Simulation summary

When the reaction HF(g) → HF(surface, split or whole) on reorganized amorphous Al<sub>2</sub>O<sub>3</sub> surface with fluorine after HF adsorption to a coverage of 0.9 nm⁻² (cell area 1.11 nm²) is calculated with r²SCAN+rVV10 (remark: not checked against measurements; a rebuilt layer, which a real surface needn't reach; one patch of a glass that a learned potential made), the avg. reaction energy, zero to current coverage is -1.71 eV. We ran transition-state theory on r²SCAN+rVV10 on the reaction HfCp2Cl2 → Hf(C5H5)2Cl* + Cl* (HfCp2Cl2 = dichlorobis(cyclopentadienyl)hafnium) at a full inhibitor layer of acetic acid (bound by AcOH → C2H3O2* + ½ H2; 7.6 per nm²), less one molecule per cell, on bare ruthenium(0001) (1.57 nm² supercell, gas pressure 10 Pa) (remark: not checked against measurements; an unconfirmed saddle; with estimated vibrations) and found that its Arrhenius activation energy of the reaction from the adsorbed state at 250 °C is 1.58 eV, its log10 of the first-order pre-exponential factor for reaction of the adsorbed species in s⁻¹ at 250 °C is 11.6, its log10[k(250 °C)/s⁻¹] for the adsorbed precursor state reacting is -3.6 and its log10 of the forward rate per site in s⁻¹ at 250 °C, ignoring the reverse reaction is -13.5. When one Kr atom in organosilicate glass (SiCOH) with 25% of the bridging O atoms replaced by CH<sub>2</sub> (Si<sub>32</sub>C<sub>16</sub>O<sub>48</sub>H<sub>32</sub> supercell) (at the limiting constriction of one cell, ringed by 12 Si, 3 C and 9 O atoms, centre 1.58 Å from the nearest atom of the unperturbed matrix, nearest contact Kr–H at 2.45 Å, in the transition state) is calculated with r²SCAN+rVV10 (remark: the glass is a bond-switching model), the QTAIM charge of Kr is 0.01 e, the greatest distance moved by any atom of the glass is 1.05 Å and the strain energy stored in the glass is 0.35 eV. We ran a mean-field microkinetic model on optB88-vdW//rev-vdW-DF2 (worse than guessing on published processes) on Mo growth on the Mo(110) surface by thermal ALD with Mo(η6-toluene)2/H<sub>2</sub>O<sub>2</sub> cycles (doses: 10 Pa for 2 s then 100 Pa for 10 s, with 5 s purges) (remark: this model missed its lab check; depends on steps whose barriers are unknown; the model has no sink for the precursor's carbon, so any that stays limits growth; saturation is unsure, as dense layers rebuild the surface; self-limited growth) and found that its net Mo loading per cycle at T = 400 °C is 1.7 atoms/nm². When the gas-phase dissociative ionization e⁻ + InCl(OH) → In(OH)⁺ + Cl + 2 e⁻ is calculated with r²SCAN-D4//ωB97X-D3(BJ) (remark: not checked against measurements), the thermodynamic threshold energy at 0 K is 11.16 eV. When one H2 molecule in non-crystalline Ta<sub>2</sub>O<sub>5</sub> (diffusion bottleneck of a single cell, in an Ta5O5 ring, centered 1.83 Å from the closest atom of the guest-free glass, closest contact d(H–O) = 2.14 Å) is calculated with r²SCAN on r²SCAN+rVV10 geometries (remark: not checked against measurements; a learned potential made the glass), the activation energy for permeation, from the gas phase to the top of the easiest path through the glass is 0.40 eV and the activation energy for diffusion, from the most stable site to the top of the easiest path through the glass is 0.42 eV. When gaseous B(CF3)2 (name: bis(trifluoromethyl)boron) is calculated with ωB97M-V//ωB97X-D3(BJ) (remark: not checked against measurements), the vertical IP is 10.35 eV, the adiabatic ionization potential with rearrangement of the cation is 5.49 eV and the electron affinity at the fixed neutral geometry is 1.64 eV. We ran PBE0-D3(BJ)//ωB97X-D3(BJ) on the gas-phase dissociative electron attachment e⁻ + B(CH2Ph)Cl2 → BCl2⁻ + CH2Ph (remark: not checked against measurements) and found that its thermodynamic threshold energy at 0 K is 2.64 eV. When a (113) slab of TiN (titanium(III) nitride) (space group Fm-3m) (unreconstructed vicinal with (111) terraces ending in N, minimum-energy edge termination in PBEsol with chemical potentials halfway between their limits, least coordinated site 3-coordinate N, 0.33 N missing per repeat compared with bulk and terraces) is calculated with RPBE on rescaled PBEsol geometries (remark: not checked against measurements), the work function φ is 4.34 eV. Experimentally, TiN (Fm-3m) has a work function of 4.7 eV. We ran B2GP-PLYP-D3(BJ)//ωB97X-D3(BJ) on the gas-phase reaction e + TiCl<sub>2</sub>Br → TiCl<sub>2</sub> + Br⁺ + 2e (remark: not checked against measurements) and found that its thermodynamic threshold energy at 0 K is 15.50 eV. When a Br atom (bonded to Hf, and to Hf of the surface; one of 3 alike) of intact adsorbed HfBr4 on hydroxylated monoclinic HfO<sub>2</sub>(-111) surface (2.3 terminal OH/nm², 2.3 bridging OH/nm²) (adsorbed at an areal density of 0.76/nm²) is calculated with PBEsol ΔSCF on r²SCAN+rVV10 geometries (remark: its lab check passed, but had no case like this; at best metastable, as a reacted form is lower; a bond of the surface opens), the Br 3d5/2 XPS binding energy referred to the vacuum level of the surface before adsorption and calibrated to a single measured peak is 73.97 eV. We ran PBEsol on HSE06 geometries on the point defect N<sub>O</sub> in α-quartz silicon(IV) oxide (Q = +1, S = 1, ~C1) (remark: HSE06, which gave the structure, may spread the hole too far) and found that its integrated spin density summed over all N sites is 1.58 electrons, its integrated spin density summed over all O sites is 0.43 electrons and its integrated spin density summed over all Si sites is 0.00 electrons. We ran r²SCAN+rVV10 on a freestanding ZrO<sub>2</sub> membrane with (010) faces and 6 cation layers, derived from the monoclinic P21/c polymorph (with 4 adsorbed H<sub>2</sub>O per face in a 27 Å² surface unit cell) (remark: not checked against measurements) and found that its average bond length of 3-fold coordinated surface O is 2.11 Å, its Bader partial charge averaged over surface oxygen atoms bridging 3 cations is -1.32 e, its avg. M–OH bond length (surface OH, bound to 1 cation) is 2.10 Å, its mean net Bader charge of OH attached to 1 cation at the surface is -0.68 e, its ⟨d<sub>M</sub>–OH⟩ for surface μ_2-OH is 2.16 Å and its average Bader charge of surface OH bonded to 2 cations is -0.68 e. When the wet-etch step in which aqueous F⁻ breaks the Ge-O bond of the GeO<sub>2</sub> cluster model GeF<sub>3</sub>-OGe(OH)<sub>3</sub> (1 M etchant, 3 more waters treated explicitly, associative channel, distinct from the lowest-lying path found) is calculated with LC-ωPBE-D3(BJ)/SMD//B3LYP-D4 (remark: this method missed its lab check; rough, as a constrained structure stands in for a saddle), the Gibbs free energy barrier at 25 °C (largest rise from the reactants or any preceding minimum) is 36.5 kJ/mol. When WSi<sub>2</sub> (tungsten silicide) (space group I4/mmm) (C11b structure, uniaxial [100] tension superimposed on a constant hydrostatic tensile stress of 2 GPa, other stress components relaxed, stress and strain relative to the hydrostatic state) is calculated with DFT-r2SCAN (remark: not checked against measurements; approximate; only a few wavevectors were tested), the Cauchy stress at the first lattice instability (soft-phonon type) is 37.3 GPa and the tensile engineering strain at first instability is 13.4 %. When the gas-phase dissociation Zr(NMe2)2(OH)2⁺ → Zr(NMe2)2(OH) + OH⁺ is calculated with ωB97M-V//ωB97X-D3(BJ) (remark: not checked against measurements), the ΔE<sub>diss</sub>(0 K) is 11.37 eV.